Computed values

With r²SCAN, we obtain for an In atom (bonded to 6 O; 2.71 Å from the defect) at interstitial H (charge -1; as a hydroxyl; nearest metals Ga at 2.4 Å, Zn at 2.5 Å, Zn at 2.6 Å, In at 2.7 Å and In at 2.8 Å) in a-InGaZnO4 (cooling rate 3 K/ps) (remark: such values missed their lab check, which had only other elements; a learned potential made the glass; metals trap two of the electrons, and in HSE06 such forms are almost never as stable as charge +1; includes a lasting rearrangement of the glass) a ¹¹⁵In quadrupolar coupling constant C_Q of 108 MHz and a η_Q of 0.20.